Compound & Symmetry & Functional & Remark & Surface formation energy [J m⁻²] \\
\hline
orthorhombic ZrCoNi (001) surface & Imma & r²SCAN & - & 2.25 \\
rhombohedral ZnAlBiTe (01$\bar{1}$5) surface & R3m & r²SCAN+rVV10 & may be polar & 0.63 \\